First-principles data

Calculations on interstitial C in B1 lead sulfide with r²SCAN+rVV10 yield a carbon Bader net charge at a total defect charge of +4 of -0.53 e, a carbon Bader net charge at a total defect charge of +1 of -0.79 e and a carbon Bader net charge at a total defect charge of -1 of -0.94 e. With r²SCAN on HSE06 geometries, we obtain for the complex formed by C on the Si site and N at the C position in 3C-silicon carbide [No. 216] (3C polytype, charge 0, spin 1/2, about C3v symmetry, nucleus: C with 1 C at 1.56 Å and 3 Si at 1.91 to 1.94 Å, 1.56 Å from the atom with the most spin, mean of 3 alike) (remark: in a test radical the isotropic part was over 25% off the all-electron value) a ¹³C Fermi contact term a of -12.0 MHz and a ¹³C anisotropic hyperfine parameter b (A∥ = a + 2b) of 0.65 MHz. With optB88-vdW//rev-vdW-DF2, we obtain for the SiH2N(CH3)2–H bond-breaking step SiH3N(CH3)2* → SiH2N(CH3)2* + H* on Si-terminated Mo3Si(110) with 3.7 PF3 nm⁻² preadsorbed (lateral cell area: 1.35 nm²) (remark: the same calculation in rev-vdW-DF2 missed its lab check on clean surfaces' barriers; the layer rearranges into a higher form than its reference, and a lower one may exist) an activation barrier relative to the adsorbed reactant of 0.13 eV, a transition-state energy relative to the gas-phase reactant of -1.20 eV and an ETS(covered) − ETS(clean), both relative to the gas phase of 0.77 eV. With LAK on r²SCAN geometries, we obtain for an O atom (bonded to 2 Ga and 1 Zn; 2.49 Å from the defect) at an O vacancy (charge +2; the missing O was bonded to 3 Ga and 1 Zn; nearest metals Zn at 2.3 Å, Ga at 2.4 Å, Ga at 2.5 Å, Ga at 2.6 Å and Ga at 3.2 Å) in amorphous oxide of Ga and Zn in the atomic ratio 5:1 (remark: such values missed their lab check; a learned potential made the glass; includes a lasting rearrangement of the glass) a ¹⁷O quadrupole coupling C_Q (eQV_zz/h) of 4.71 MHz. Calculations on cubic gallium antimonide [No. 216] (under (111)[11-2] shear, all other stress components relaxed) with DFT-PBEsol yield a τ_true at shear strain γ = 1.4% of 0.36 GPa, a τ_true at shear strain γ = 3.5% of 0.85 GPa, a τ_true at shear strain γ = 7% of 1.60 GPa, a τ_true at shear strain γ = 10.5% of 2.21 GPa, a τ_true at shear strain γ = 14% of 2.69 GPa and a τ_true at shear strain γ = 17.5% of 3.01 GPa. With r²SCAN+rVV10, we obtain for one Ar atom in SnO2 (amorphous) (at one cell's bottleneck, in a ring of 5 Sn and 5 O atoms, centred 1.63 Å from the nearest atom of the undisturbed glass, closest contact Ar to O 2.40 Å, at the transition state) (remark: a learned potential made the glass; bonds of the glass change) a highest harmonic normal-mode frequency of the gas species with the glass network fixed of 320 cm^-1 and a rigid-host harmonic frequency ω of guest mode 2 (in descending order of frequency) of 170 cm^-1. With harmonic transition-state theory on rev-vdW-DF2, we obtain for the reaction AlH(Cp)* → AlH* + (Cp)* on Al-terminated NiAl(100) (remark: this method missed its lab check on barriers; an adsorbate's ring lies on the surface, and has nearly left its metal; the barrier may be far too high, as the path may not begin at the reactant's lowest pose; no saddle, as the path falls straight to the products) a lg(k_fwd/s⁻¹) at 200 °C of 7.7, a lg(k_fwd/s⁻¹) at 300 °C of 8.9 and a lg(k_fwd/s⁻¹) at 400 °C of 9.7. Calculations on N on O's site next to Si on Hf's site in HfSiO4 [I41/amd] (charge +3) with DFT-r2SCAN yield a Bader charge of one O atom 2.7 Å from the defect center of -1.55 e, a Bader charge of one O atom 2.9 Å from the defect center of -1.59 e, a Bader charge of one Si atom 3.1 Å from the defect center of 3.17 e, a Bader charge of one Hf atom 3.1 Å from the defect center of 2.73 e, a Bader charge of one O atom 3.3 Å from the defect center of -1.48 e and an average partial charge from Bader analysis of 2 oxygen atoms 3.7 Å away from the defect center of -1.47 e. With DD-PBE0 on HSE06 geometries, we obtain for Mg on Hf's site next to W on Hf's site in monoclinic HfO2 [P21/c] (charge -1, spin 1/2, about C1 symmetry, nucleus: Hf with 7 O at 2.04 to 2.24 Å, 3.48 Å from the atom with the most spin) (remark: hardly checked against measurements for such a metal; the isotropic part lacks core polarization) a Hf-177 isotropic HFCC of 6.96 MHz and a ¹⁷⁷Hf dipolar HFC A_dip (A∥ = A_iso + 2A_dip) of 0.24 MHz. With DFT-r2SCAN, we obtain for Ag interstitial in a-SiBCN with 8% H (charge state +1, averaged over cells) (remark: the glass is a bond-switching model; the guest binds to a flaw of the glass in some cells) a Q_Bader(Ag) at the initial minimum of the migration path of 0.50 e, a total spin magnetic moment at the initial NEB endpoint of 0.0 Bohr magnetons, a nearest-neighbor distance of Ag in the initial state of migration of 2.24 Å and a strain energy of the amorphous host at the initial state of the hop of -0.33 eV. Calculations on an O atom (bonded to C; O-C 1.15 Å; one of 2 alike) of intact adsorbed dicobalt hexacarbonyl tert-butylacetylene on bare RuAl(110) surface (adsorption density 1.00 nm⁻²) with RPBE ΔSCF on r²SCAN+rVV10 geometries (remark: not checked against measurements; partly dissociated, with a bond stretched by over 18%; at best metastable, as a reacted form is lower; a charge-transfer final state, so the main line may lie higher) yield a ΔEB(O 1s) + Φ(adsorbate-free surface), relative to gaseous Co2(CO)6(HC≡CtBu), O bonded to C of -2.58 eV. Calculations on gaseous SnMe(OH)3 (name: trihydroxo(methyl)tin) with binary-encounter-Bethe (BEB) theory on G0W0 levels//ωB97X-D3(BJ) (remark: not checked against measurements) yield a total ionisation cross section σ_ion for 12 eV electrons of 0.121 Å², a total ionisation cross section σ_ion for 15 eV electrons of 1.20 Å², a total ionisation cross section σ_ion for 20 eV electrons of 3.91 Å², a total ionisation cross section σ_ion for 30 eV electrons of 7.92 Å², a total ionisation cross section σ_ion for 50 eV electrons of 11.5 Å² and a total ionisation cross section σ_ion for 70 eV electrons of 12.5 Å².